Calculated properties

r2SCANh run on Ag48PbS23 in #38 finished: theoretical energy gap = 0.56 eV
DFT (r2SCAN) run on HfZrCN in #123, (110) surface, slab: large finished: CO adsorption energy (r2SCAN) = -0.94 eV